bare Cu(100) surface, ordered monolayer of the phosphonic acid C6H7O3P (R-PO(OH)2 → RPO3H* + ½ H2, R = phenyl), 5.26 molecules per nm², 2 per cell by rev-vdW-DF2 (remark: not checked against measurements) => work function of the uncoated surface 4.81 eV